Cs<sub>2</sub>HgO<sub>2</sub> (I4/mmm), (001) in-plane biaxial strain of +1% by PBE => perpendicular strain ε<sub>⊥</sub> along the (001) normal -0.632 %
Re2MoO9 (P4/mmm), -1.2% biaxial strain in the (001) plane by PBE => perpendicular strain ε<sub>⊥</sub> along the (001) normal 0.203 %
anti-Ruddlesden-Popper Sr<sub>4</sub>P<sub>2</sub>O (I4/mmm), (001) in-plane biaxial strain of +3% by PBE => perpendicular strain ε<sub>⊥</sub> along the (001) normal -1.479 %
Al2GaBAs4 (P-42m), -1.2% biaxial strain in the (001) plane by PBEsol => perpendicular strain ε<sub>⊥</sub> along the (001) normal 1.018 %
tetragonal scheelite NaO<sub>4</sub>I, (001) in-plane biaxial strain of -1.5% by PBE => perpendicular strain ε<sub>⊥</sub> along the (001) normal 1.476 %
Pb<sub>2</sub>NbRuO<sub>6</sub> (P4/mmm), (001) in-plane biaxial strain of -0.75% by PBE => perpendicular strain ε<sub>⊥</sub> along the (001) normal 0.477 %
D022 VPd<sub>3</sub>, (001) in-plane biaxial strain of -2.4% by PBEsol => perpendicular strain ε<sub>⊥</sub> along the (001) normal 2.972 %
Ba2RuTaO6 (P4/mmm), +3.6% biaxial strain in the (001) plane by PBEsol => perpendicular strain ε<sub>⊥</sub> along the (001) normal -1.609 %
NbP (I41md), +1% biaxial strain in the (001) plane by PBEsol => perpendicular strain ε<sub>⊥</sub> along the (001) normal -0.987 %
LiAu<sub>3</sub> (I4/mmm), (001) in-plane biaxial strain of +1.5% by PBE => perpendicular strain ε<sub>⊥</sub> along the (001) normal -1.897 %
strontium aluminum tantalate (P4/mmm), (001) in-plane biaxial strain of +0.5% by r2SCAN => perpendicular strain ε<sub>⊥</sub> along the (001) normal -0.353 %
dizirconium silicide (I4/mcm), (001) in-plane biaxial strain of +1.5% by PBEsol => perpendicular strain ε<sub>⊥</sub> along the (001) normal -0.930 %
MgSn<sub>5</sub>O<sub>6</sub> (P4mm), (001) in-plane biaxial strain of +2.4% by PBE+D3(BJ) => perpendicular strain ε<sub>⊥</sub> along the (001) normal -2.618 %
tetragonal CuMnAs, (001) in-plane biaxial strain of +1.5% by PBE => perpendicular strain ε<sub>⊥</sub> along the (001) normal -1.047 %
Ta<sub>2</sub>VC<sub>3</sub> (I4/mmm), (001) in-plane biaxial strain of -0.75% by r2SCAN => perpendicular strain ε<sub>⊥</sub> along the (001) normal 0.322 %
CuAu-ordered In<sub>0.5</sub>Ga<sub>0.5</sub>P (P-4m2), (001) in-plane biaxial strain of +3% by PBE => perpendicular strain ε<sub>⊥</sub> along the (001) normal -2.864 %
rutile tin dioxide, (001) in-plane biaxial strain of +2.4% by PBEsol => perpendicular strain ε<sub>⊥</sub> along the (001) normal -1.529 %
Sc2TaNbO8 (I-4), -3% biaxial strain in the (001) plane by r2SCAN => perpendicular strain ε<sub>⊥</sub> along the (001) normal 1.963 %
Na<sub>5</sub>CoSO<sub>2</sub> (P4/mmm), (001) in-plane biaxial strain of -1% by PBE => perpendicular strain ε<sub>⊥</sub> along the (001) normal 0.440 %
KLaRu<sub>2</sub>O<sub>6</sub> (I-42m), (001) in-plane biaxial strain of +1.5% by r2SCAN => perpendicular strain ε<sub>⊥</sub> along the (001) normal -1.037 %
TiNbCo<sub>6</sub> (P4/mmm), (001) in-plane biaxial strain of -0.75% by r2SCAN => perpendicular strain ε<sub>⊥</sub> along the (001) normal 0.754 %
SrPbTi<sub>2</sub>O<sub>6</sub> (P4/mmm), (001) in-plane biaxial strain of -1.2% by PBE => perpendicular strain ε<sub>⊥</sub> along the (001) normal 0.925 %
InGa<sub>2</sub>Bi<sub>3</sub> (I-4m2), (001) in-plane biaxial strain of +2% by PBE => perpendicular strain ε<sub>⊥</sub> along the (001) normal -2.222 %
Gd2SiMoO8 (I-4), -1.5% biaxial strain in the (001) plane by PBEsol => perpendicular strain ε<sub>⊥</sub> along the (001) normal 1.374 %
HgBr2 (P42/nmc), -1% biaxial strain in the (001) plane by r2SCAN+D3(BJ) => perpendicular strain ε<sub>⊥</sub> along the (001) normal 1.723 %
HfNbZrTiO8 (I-4), +1.2% biaxial strain in the (001) plane by PBE => perpendicular strain ε<sub>⊥</sub> along the (001) normal -0.770 %
RuNiAl<sub>2</sub> (P4/mmm), (001) in-plane biaxial strain of -1.6% by PBE => perpendicular strain ε<sub>⊥</sub> along the (001) normal 1.274 %
tetragonal KCuTiN2 (P-4m2, tetragonal), -0.5% biaxial strain parallel to (001) by PBEsol => perpendicular strain ε<sub>⊥</sub> along the (001) normal 0.211 %
ditantalum silicide (I4/mcm), (001) in-plane biaxial strain of +0.5% by PBEsol => perpendicular strain ε<sub>⊥</sub> along the (001) normal -0.406 %
LiCuBr<sub>2</sub> (P-4m2), (001) in-plane biaxial strain of -1.5% by PBE+D3(BJ) => perpendicular strain ε<sub>⊥</sub> along the (001) normal 2.648 %
Li<sub>2</sub>FeCoP<sub>2</sub> (P-4m2), (001) in-plane biaxial strain of -1% by PBE => perpendicular strain ε<sub>⊥</sub> along the (001) normal 0.595 %
La<sub>2</sub>Sb (I4/mmm), (001) in-plane biaxial strain of -2% by PBE => perpendicular strain ε<sub>⊥</sub> along the (001) normal 1.254 %